First-principles data

Q: What does r²SCAN give for a (118)-oriented surface of yttrium rhodium gallium germanide (YRhGa3Ge) (#107)?
A: The E_surf is 1.11 J m-2.

Q: What does r²SCAN give for BaSO4 (Pnma)?
A: The compression modulus is 59 GPa.
Experimentally, it has a bulk modulus of 58.9 GPa (barite, isotropic polycrystal average).

Q: What does r²SCAN give for IrPSe(110) surface (#198)?
A: The E_surf is 1.80 J m-2.

Q: What does HSE give for Tl2SiSe3 (#2)?
A: The computed band gap is 2.05 eV.
Experimentally, Tl2SiSe3 (phase not stated) has a band gap of 2.1 eV.

Q: What does r2SCANh give for zirconium tungsten nitride (Zr3WN6) (#45)?
A: The average volume per atom is 12.6 A^3/atom.

Task: estimate the r²SCAN result for a (310)-oriented surface of tantalum chromium boride (Ta2CrB2) (#127) (without spin polarization).
Answer: E_surf 3.93 J m-2

Task: estimate the HSE result for strontium calcium titanium oxide (SrCaTi2O6) (#38).
Answer: magnetic moment per atom 0.00 μB per atom

Task: estimate the r2SCAN+U result for barium manganese fluoride (BaMn23F48) (#1).
Answer: average volume per atom 13.2 A^3/atom

Task: estimate the r²SCAN result for V5CAs3 (#193) (without spin polarization).
Answer: mass density 7.16 g/cm3, cohesive energy (E_coh) 4.90 eV/atom and electronic density of states at the Fermi level N(EF) 0.817 per eV per atom

Task: estimate the r²SCAN result for Al2SiTe (#122).
Answer: enthalpy of formation -0.20 eV/atom

Q: What does r²SCAN give for the (101) surface of SrLu2O4 (Pnma)?
A: The E_surf is 1.43 J m-2.

Q: What does the study of a defect (r2SCAN+rVV10, against HSE06's band edges) give for As on the S site in PdGeS3 (#12)?
A: The formation energy of the defect with the Fermi level at mid-gap, under growth conditions that favour it is 1.40 eV.

Q: What does r2SCAN+U+rVV10 give for aluminum vanadium oxide (AlVO3) (#148)?
A: The compression modulus is 243 GPa.

Q: What does r²SCAN give for a (010)-oriented surface of barium ruthenium oxide (Ba4Ru3O10) (#64)?
A: The r²SCAN adsorption energy E_ads of molecularly adsorbed H2 is -0.10 eV.

Task: estimate the r²SCAN result for CuCeAsH (#129).
Answer: mass density 7.26 g/cm3, cohesive energy (E_coh) 4.14 eV/atom and electronic density of states at the Fermi level N(EF) 0.08 per eV per atom

Task: estimate the r²SCAN result for a (10-10)-oriented surface of zirconium germanide (Zr2Ge) (#189).
Answer: E_surf 1.96 J m-2

Q: What does r2SCAN+rVV10 give for PdSiSe3 (#12)?
A: The enthalpy of formation is -0.46 eV/atom.

Q: What does r²SCAN give for the (21-31) surface of WC-type VN (P-6m2)?
A: The E_surf is 3.51 J m-2.

Task: estimate the r²SCAN result for bcc Zr(100) surface.
Answer: E_surf 1.50 J m-2
Experiment gives Zr (α (hcp), P63/mmc) a mean surface energy of 1.9 J/m².

Q: What does r2SCAN+rVV10 give for molybdenum fluoride (MoF3) (#167)?
A: The enthalpy of formation is -2.60 eV/atom.

Task: estimate the the study of a defect in DD-RSH-CAM (with r2SCAN+rVV10's lattice and size correction) result for an interstitial H atom in magnesium scandium telluride (MgSc2Te4) (#227).
Answer: donor ionisation energy EC − ED calculated with DD-RSH-CAM 0.40 eV, acceptor charge transition level (CTL) of the defect above EV in DD-RSH-CAM 0.96 eV, deepest defect level from the nearest band edge (DD-RSH-CAM) 0.40 eV and E_f(H_i⁺) at the VBM (DD-RSH-CAM, relative to H2 gas) 1.08 eV

Q: What does r2SCAN+rVV10 give for inverse perovskite InLa3N?
A: The compression modulus is 71 GPa.

Q: What does r2SCAN+rVV10 give for scandium gallium telluride (Sc2GaTe) (#63)?
A: The lowest energy change on exchanging the positions of two dissimilar atoms is 1.24 eV.

Q: What does r²SCAN give for NaSi2N3 (Cmc21)?
A: The mass density is 3.19 g/cm3, the energy relative to competing phases is -133 meV atom⁻¹ and the cohesive energy (E_coh) is 5.34 eV/atom.